Simulation summary

| compound | system | functional | remark | specific resistance added to the clean boundary's [fΩ m²] | specific resistance [fΩ m²] | mean electron reflection probability [%] | Landauer conductance per area [×10¹⁵ S/m²] |
|---|---|---|---|---|---|---|---|
| Ru at the Σ3 (111)[1-10] symmetric tilt grain boundary in bcc Mo | solute in place of Mo, solute density per area 2.91 nm⁻² | PBEsol + Landauer transport | the same calculation in r2SCAN missed its lab check on pure metals' clean boundaries; may not be converged | 0.132 | 0.904 | 53.1 | 0.5872 |